Crystal  Space group  Case  Method  Remark  Result  experimental value
GaAuMg  F-43m, cubic  -  r2SCAN meta-GGA  -  magnetic moment per atom 0.00 μB per atom  -
FeUSi₂  P2₁/m, monoclinic  -  DFT (PBE)  -  largest atomic magnetic moment 1.56 μB; magnetic polarization J 0.32 T; modulus of the electron spin polarization P(E_F) 71 %; energy by which FM order is favored over the best competing order 3 meV per magnetic atom  -
NaMn2SbTe  I4mm  -  r2SCAN meta-GGA  -  mass per unit volume 4.49 g/cm^3; E_coh 3.00 eV per atom  -
AlCs₂IO₆  Fm-3m, cubic  -  r2SCAN+rVV10  -  volume 13.2 Å3/atom  -
CsNiF4  P4/mbm  -  r2SCAN+U  the magnetic order is undecided  largest atomic magnetic moment 1.02 μB; magnetic polarization J 0.12 T; energy by which FM order is favored over the best competing order 0.4 meV per magnetic atom  -
orthorhombic manganese phosphide  Pnma, orthorhombic  -  r2SCAN meta-GGA  -  magnetic moment per atom 0.00 μB per atom  saturation moment per atom 0.65 μB (MnP type, saturation magnetisation)
VMgO₂  I4₁/amd, tetragonal  start: r²SCAN  G0W0@r2SCAN  -  r2SCAN+G0W0 band gap 2.63 eV; minimum spin-conserving direct band gap (r2SCAN+G0W0) 3.37 eV; spin splitting of the conduction band edge (r2SCAN+G0W0) 0.00 eV; spin splitting ΔE_VBM (G₀W₀/r²SCAN) 0.00 eV  -
Co₅P₃O₁₂  C2, monoclinic  -  r2SCAN meta-GGA  -  mass per unit volume 3.50 g/cm^3; E_coh 5.09 eV per atom; DOS at E_F 0.17 per eV per atom  -
Pd₂RhH₅  P3m1, trigonal  -  r2SCAN meta-GGA  -  volume 7.6 Å3/atom  -
LiAsSe₂  Pnma, orthorhombic  -  r2SCAN meta-GGA  -  QTAIM atomic charge q(Se) -0.76 e  -
GaCu₂Te₂I  I-4m2, tetragonal  -  r2SCANh  -  calculated VBM–CBM gap 1.00 eV  -
LuCoSi  Pnma  -  r2SCAN meta-GGA  -  shear elastic modulus 76 GPa; modulus of elasticity in tension 189 GPa  -
Cs₂C₇N₁₀  P1, triclinic  -  r2SCAN+rVV10  -  magnetic moment per atom 0.00 μB per atom  -
Nb2NH  P63/mmc  -  r2SCAN meta-GGA  -  magnetic moment per atom 0.00 μB per atom  -
Rh₄NaSbAs₂  P4/mmm, tetragonal  -  r2SCAN meta-GGA  -  E_f -0.54 eV per atom  -
AlNaC  F-43m, cubic  -  r2SCAN meta-GGA  -  mass per unit volume 2.68 g/cm^3; E_hull (compound itself excluded from the hull) 701 meV atom⁻¹; E_coh 3.52 eV per atom  -